{"formula": "antimony selenoiodide (SbSeI)", "sg": "Pnma", "xc": "revPBE+D3", "remark": "the highest polar mode's", "ωTO(Γ) [1/cm]": 206}
{"formula": "zinc-blende aluminum nitride", "xc": "vdW-DF2", "ωTO(Γ) [1/cm]": 621, "experimental value": "zone-centre TO phonon 651 cm⁻¹ (zincblende)"}
{"formula": "rock-salt indium monotelluride", "xc": "rev-vdW-DF2", "ωTO(Γ) [1/cm]": 85.0}
{"formula": "lithium hydride (LiH)", "sg": "Fm-3m", "xc": "rev-vdW-DF2", "ωTO(Γ) [1/cm]": 581, "experimental value": "zone-centre TO phonon 584 cm⁻¹ (table mostly at 300 K)"}